First-principles data

compound & case & functional & remark & result \\
\hline
GaAs(110), with one OH on each top Ga and one H on each top As & etch step *Ga + *AsH2 + HCl(g) → *Ga-Cl + AsH3(g) (HCl turning AsH2 into AsH3; once the site has reacted with 1 HCl), simulation cell with a 1.35 nm² cross-section parallel to the surface & RPBE//r2SCAN+rVV10 & not checked against measurements; a barrierless path may exist; a higher saddle may lie on the way; a lower path may exist; a surface atom is also pulled from its site; other bonds change too; the saddle covers only a later part of the step; the surface is metastable, as it has a lower form & activation energy E$_{a}$, referenced to the adsorbed state 0.94 eV \\
hydroxylated (101) surface of α-cristobalite SiO$_{2}$ with 4.9 single silanol groups nm⁻² & etch step (*NH)3SiF + H(g) → (*NH)2SiF• + *NH2 (H• breaking the Si-N back bond, from the N side; NH in place of three of the site's O neighbours), simulation cell with a 1.63 nm² cross-section parallel to the surface & HSE06-D3(BJ)//r2SCAN+rVV10 with a CCSD(T) cluster correction & this method missed its lab check on barriers; semilocal DFT tends to lower or remove radicals' barriers; the saddle covers only part of the step & activation energy E$_{a}$, referenced to the adsorbed state 1.15 eV; TS energy relative to separated reactants 1.19 eV; E$_{a}$,reverse relative to an intermediate 0.76 eV; overall barrier (largest rise from any state to a later one) 1.19 eV \\
Si(111) capped by a monolayer of H, one on each topmost Si & etch step (*Si)3SiH + HBr(g) → (*Si)2SiHBr + *SiH (HBr breaking the Si-Si back bond), simulation cell with a 1.15 nm² cross-section parallel to the surface & ωB97M-V//r2SCAN+rVV10 with a CCSD(T) cluster correction & r2SCAN+rVV10 missed its lab check on barriers & activation energy E$_{a}$, referenced to the adsorbed state 1.83 eV; TS energy relative to separated reactants 1.69 eV; E$_{b}$,rev 1.69 eV; overall barrier (largest rise from any state to a later one) 1.83 eV \\
amorphous HfO$_{2}$ surface with an OH density of 6.7 nm⁻² & reaction O-H* + Hf(OtBu)4 → O-Hf(OtBu)3* + tBuOH (Hf(OtBu)4 = tetrakis(tert-butoxo)hafnium) at a full inhibitor layer of (dimethylamino)trimethylsilane (bound by SiMe3(NMe2) + H* → SiC3H9* + C2H7N; 2.5 per nm²), less one molecule per cell,, cell footprint 1.19 nm² & rev-vdW-DF2//r2SCAN+rVV10 & not checked against measurements; crowded by its periodic images; one patch of a glass that a learned potential made & activation energy E$_{a}$ referenced to the adsorbed state 1.65 eV \\
a-SiN:H with 20 at.% H (Si$_{44}$N$_{62}$H$_{26}$ model) & reaction Si-N + CH3OH → Si-OCH3 + H-N of one molecule with one Si-N bond, attack at the Si of one SiN4 unit, on a typical 1.76 Å bond whose leaving N is linked to 1 H and 2 Si at 103° and 121° to it & r2SCAN+rVV10 & barely checked against measurements; the glass is a bond-switching model; other bonds change too; probably about 0.2 eV too low, to judge by coupled cluster on molecules; includes the molecule's move from another atom, where it may react more easily; the attacked bond doesn't fully break & barrier height from the molecule's lowest-energy configuration adjacent to the bond 1.74 eV \\
Si (001) (clean, 2x1, top 3 layers Ge) & reaction SiH2Cl2(g) → SiHCl2* + H* (dissociative adsorption) at the two atoms of one dimer (bare Ge and bare Ge), cell cross-section 2.36 nm² parallel to the surface & r2SCAN+rVV10 & this method missed its lab check on barriers & E$_{a}$ (relative to the adsorbed state) 0.58 eV; transition state energy with respect to the isolated reactants 0.15 eV; energy barrier of the reverse step 1.82 eV; overall energy barrier (largest rise from any state to a later one) 0.58 eV \\
2×1 reconstruction of the clean Ge(001) surface & reaction SiH3CH3(g) → SiH2CH3* + H* (dissociative adsorption) at neighbouring atoms of two dimers in one row (bare Ge and bare Ge), cell cross-section 2.56 nm² parallel to the surface & rev-vdW-DF2//r2SCAN+rVV10 & r2SCAN+rVV10 missed its lab check on barriers & E$_{a}$ (relative to the adsorbed state) 0.65 eV; transition state energy with respect to the isolated reactants 0.25 eV; energy barrier of the reverse step 1.34 eV; overall energy barrier (largest rise from any state to a later one) 0.65 eV \\
clean copper (111) surface & reaction SiMe3(NEt2) → SiMe3* + NEt2* (SiMe3(NEt2) = (diethylamino)trimethylsilane), cell footprint 0.88 nm² & rev-vdW-DF2//r2SCAN+rVV10 & r2SCAN+rVV10 missed its lab check on barriers; crowded by its periodic images & activation energy E$_{a}$ referenced to the adsorbed state 1.99 eV; TS energy relative to separated reactants 1.33 eV \\
hydroxylated monoclinic ZrO$_{2}$($\bar{1}$11) facet bearing 4.5 bridging OH groups per square nanometer & reaction HfCl4 → HfCl3* + Cl*, cell footprint 1.33 nm² & rev-vdW-DF2//r2SCAN+rVV10 & r2SCAN+rVV10 missed its lab check on barriers; an unconfirmed saddle; includes a rearrangement of the surface; the saddle may be that of another motion & activation energy E$_{a}$ referenced to the adsorbed state 1.26 eV \\
amorphous MoO3 with 4.1 OH per nm² (a model of molybdenum's native oxide), carrying the product of O-H* + MoO2Cl2 → O-MoO2Cl* + HCl & reaction MoO2Cl* + H2 → MoHO2* + HCl, cell footprint 1.46 nm² & r2SCAN+rVV10 & not checked against measurements; an approximate top, which may be no true saddle; one patch of a glass that a learned potential made; the precursor's own reaction is doubtful & activation energy E$_{a}$ referenced to the adsorbed state 1.26 eV; TS energy relative to separated reactants 1.21 eV \\
4H-SiC(0001) with 1 ML of H (one atop each surface Si) & reaction Si-H* + SiMe3(NMe2) → Si-SiMe3* + HNMe2 (SiMe3(NMe2) = (dimethylamino)trimethylsilane), cell footprint 0.98 nm² & optB88-vdW//r2SCAN+rVV10 & r2SCAN+rVV10 missed its lab check on barriers; on the hexagonally stacked one of this polytype's two terraces & activation energy E$_{a}$ referenced to the adsorbed state 2.68 eV; TS energy relative to separated reactants 2.10 eV \\
clean molybdenum (110) surface & reaction [C4H4N]* + MoO2Cl2 → Cl* + [C4H4N]MoO2Cl* at a full inhibitor layer of pyrrole (bound by pyrrole → C4H4N* + ½ H2; 4.6 per nm²), cell footprint 1.54 nm² & rev-vdW-DF2//r2SCAN+rVV10 & not checked against measurements; from a constrained structure, not a true saddle; the adsorbed precursor is ionized, so this holds only at about one per cell & activation energy E$_{a}$ referenced to the adsorbed state 0.88 eV \\
unpassivated TiN(100) surface & reaction RuCp2 → Ru(C5H5)* + C5H5* (dissociative adsorption), cell cross-section 1.16 nm² parallel to the surface & rev-vdW-DF2//r2SCAN+rVV10 & r2SCAN+rVV10 missed its lab check on barriers; a barrierless path may exist; a higher saddle may lie on the way; its electronic state is in doubt; the saddle covers only a later part of the step & E$_{a}$ (relative to the adsorbed state) 0.96 eV; overall energy barrier (largest rise from any state to a later one) 0.96 eV \\
amorphous Al2O3 with 7.2 OH per nm² & reaction O-H* + SiMe2(nBu)(NMe2) → O-SiMe2(nBu)* + HNMe2 (SiMe2(nBu)(NMe2) = butyl(dimethylamino)dimethylsilane), 2.22 nm² cell & HSE06-D3(BJ)//r2SCAN+rVV10 & r2SCAN+rVV10 missed its lab check on barriers; a lower path may exist; one patch of a glass that a learned potential made; the slab has a lower form & activation energy E$_{a}$ referenced to the adsorbed state 1.01 eV; TS energy relative to separated reactants -0.46 eV \\
amorphous AlF3 & ligand transfer F* + HCl → Cl* + HF, which hands Cl to a top Al atom (originally bonded to 5 F), 1.39 nm² cell & r2SCAN+rVV10 & this method missed its lab check on barriers; a higher saddle may lie on the way; one site of one small amorphous model; the barrier may be largely the molecule's release from another site & activation energy E$_{a}$, referenced to the adsorbed state 0.95 eV; TS energy relative to separated reactants 0.11 eV; barrier for the reverse step, starting from the adsorbed products 0.07 eV; highest overall barrier between any state and a later state, with the desorption step counted 1.17 eV \\
clean (10$\bar{1}$0) facet of GaN & etch step *NH2 + *NH → *N + NH3(g) (NH3 forming from NH2 and a neighbouring NH; once the site has reacted with 3 HF), computational cell spanning 0.99 nm² in the surface plane & RPBE//r2SCAN+rVV10 & not checked against measurements; the initial surface may have a lower form & E$_{a}$ 2.86 eV; ΔE‡_rev (adsorbed products → TS) 0.69 eV \\
clean (110)-oriented GaAs surface & reaction Sn (adatom) + Ga (top layer) → Sn (top layer) + Ga (adatom) (an adatom's exchange into the top layer), cell cross-section 1.35 nm² parallel to the surface & r2SCAN+rVV10 & not checked against measurements & E$_{a}$ 1.23 eV; energy barrier of the reverse step 1.19 eV \\
TiSi$_{2}$O$_{6}$ in the amorphous state & reaction Ti-O + H2O → Ti-OH + H-O of one molecule with one Ti-O bond, breaking one 1.75 Å bond, chosen for its low saddle-point energy, between an attacked Ti with 4 O ligands and a leaving O linking 2 Ti at an angle of 99° & rev-vdW-DF2 on r2SCAN+rVV10 geometries & barely checked against measurements; a learned potential made the glass; other bonds change too; probably about 0.2 eV too low, to judge by coupled cluster on molecules; the search is unsure in glasses with a metal; the attacked bond doesn't fully break & barrier height from the molecule's lowest-energy configuration adjacent to the bond 1.02 eV \\
bare cubic TaN(100), distorted & reaction MoO2Cl2 → MoOCl2* + O*, cell footprint 1.54 nm² & rev-vdW-DF2//r2SCAN+rVV10 & r2SCAN+rVV10 missed its lab check on barriers; a higher saddle may lie on the way; its electronic state is in doubt; other bonds change too; the ideal slab's distortion is peculiar to this cell; the saddle may be that of another motion & activation energy E$_{a}$ referenced to the adsorbed state 1.23 eV; TS energy relative to separated reactants -4.58 eV \\
Al$_{2}$SiO$_{5}$ in the amorphous state & reaction Si-O + NH3 → Si-NH2 + H-O of one molecule with one Si-O bond, local environment of one typical 1.66 Å bond: 4 O around the attacked Si, 1 Si and 2 Al around the leaving O, whose remaining bonds make 106° and 116° with that bond & r2SCAN on r2SCAN+rVV10 geometries & barely checked against measurements; a learned potential made the glass; other bonds change too; probably about 0.2 eV too low, to judge by coupled cluster on molecules; the search is unsure in glasses with a metal; includes the molecule's move from another atom, where it may react more easily; the attacked bond doesn't fully break & barrier height from the molecule's lowest-energy configuration adjacent to the bond 2.74 eV \\
W native oxide, modeled as a-WO$_{3}$ with 4.1 OH/nm² & reaction [C2H3O2]* + Ru(EtCp)2 → EtCp* + [C2H3O2]Ru(EtCp) (Ru(EtCp)2 = bis(ethylcyclopentadienyl)ruthenium) at a full inhibitor layer of acetic acid (bound by AcOH + OH* → C2H3O2* + H2O; 3.4 per nm²), less one molecule per cell,, cell footprint 1.46 nm² & optB88-vdW//r2SCAN+rVV10 & not checked against measurements; a higher saddle may lie on the way; an inhibitor lifts off the surface, over an unknown barrier; from a constrained structure, not a true saddle; its electronic state is in doubt; may be too low, as electrons probably enter the slab's coarsely sampled conduction band; one patch of a glass that a learned potential made & activation energy E$_{a}$ referenced to the adsorbed state 2.35 eV \\
Cu2O(100) with 5.6 bridging OH per nm² (a model of copper's native oxide), carrying the product of Mo(CO)6 → Mo(CO)5* + CO & reaction Mo(CO)5* + H2 → Mo(CO)4(H2)* + CO, cell footprint 1.43 nm² & HSE06-D3(BJ)//r2SCAN+rVV10 & not checked against measurements; a lower path may exist; the ligand could probably leave far faster unaided & activation energy E$_{a}$ referenced to the adsorbed state 1.38 eV; TS energy relative to separated reactants 1.27 eV \\
amorphous Si$_{2}$N$_{2}$O surface terminated with 1.7 NH$_{2}$, 3.4 OH and 3.4 NH groups per nm² & reaction N-H* + GeCl4 → N-GeCl3* + HCl, cell footprint 1.18 nm² & HSE06-D3(BJ)//r2SCAN+rVV10 & r2SCAN+rVV10 missed its lab check on barriers; includes a surface proton's move; its edge-sharing tetrahedra may be unusually reactive; one patch of a glass that a learned potential made; the slab has a lower form & activation energy E$_{a}$ referenced to the adsorbed state 0.71 eV \\
Cl-terminated Si(001)-(2×1) & reaction Sn (second layer) + Si (top layer) → Sn (top layer) + Si (second layer) (direct exchange between the top two layers; the two bonded atoms swap places directly, with no adatom or vacancy to help), cell cross-section 2.36 nm² parallel to the surface & r2SCAN+rVV10 & not checked against measurements & E$_{a}$ 2.91 eV; energy barrier of the reverse step 2.91 eV \\
clean iridium (111) surface & reaction HfCl4 → HfCl3* + Cl*, cell footprint 1.02 nm² & RPBE//r2SCAN+rVV10 & r2SCAN+rVV10 missed its lab check on barriers & activation energy E$_{a}$ referenced to the adsorbed state 0.30 eV; TS energy relative to separated reactants 0.39 eV \\
otherwise bare Si$_{0.75}$Ge$_{0.25}$(001)-2×1 surface, biaxially strained by −1.0% to match the in-plane lattice of Si & reaction Cl* + H* → HCl(g) (recombinative desorption) at the two atoms of one dimer (Si-Cl and Ge-H), cell cross-section 2.36 nm² parallel to the surface & rev-vdW-DF2//r2SCAN+rVV10 & r2SCAN+rVV10 missed its lab check on barriers; no saddle was found; one random arrangement of the alloy & E$_{a}$ 2.11 eV; energetic span δE, max(E$_{j}$ − E$_{i}$) with state j after state i, desorption included 2.11 eV \\
otherwise uncovered (10$\bar{1}$0) surface of AlN & reaction H* + H* → H2(g) (recombinative desorption) at two top atoms that surface each other across a trough (Al-H and N-H), cell cross-section 1.23 nm² parallel to the surface & RPBE//r2SCAN+rVV10 & r2SCAN+rVV10 missed its lab check on barriers & E$_{a}$ 1.11 eV; ΔE‡_rev (adsorbed products) 0.05 eV; energetic span δE, max(E$_{j}$ − E$_{i}$) with state j after state i, desorption included 1.11 eV \\